rev-vdW-DF2 gives the reaction Mo((CH3)3CN)2(N(CH3)2)2(g) + 2 BH3(g) → Mo(s) + 2 BH2N(CH3)2(g) + 8/3 CH3CHCH2(g) + 2 H2(g) + N2(g) (remark: this method missed its lab check, putting depositions too far uphill) an E_elec(products) − E_elec(reactants) of -0.86 eV, a Gibbs free energy of reaction at 200 °C and 1 bar partial pressure of each gas of -4.54 eV, a Gibbs free energy of reaction at 300 °C and 1 bar partial pressure of each gas of -5.23 eV and a Gibbs free energy of reaction at 400 °C and 1 bar partial pressure of each gas of -5.91 eV.
r2SCAN+rVV10//rev-vdW-DF2 predicts that the reaction Ru(PhEt)(chd)(g) → Ru(s) + 5/6 cyclo[C(CHCH2)CHCHCHCHCH](g) + C6H6(g) + 4/3 CH4(g) (PhEt: ethylbenzene, chd: 1,3-cyclohexadiene) (remark: this method missed its lab check, putting depositions too far uphill) has an E_elec(products) − E_elec(reactants) of -0.96 eV, a Gibbs free energy of reaction at 200 °C and 1 bar partial pressure of each gas of -2.77 eV, a Gibbs free energy of reaction at 300 °C and 1 bar partial pressure of each gas of -3.12 eV and a Gibbs free energy of reaction at 400 °C and 1 bar partial pressure of each gas of -3.46 eV.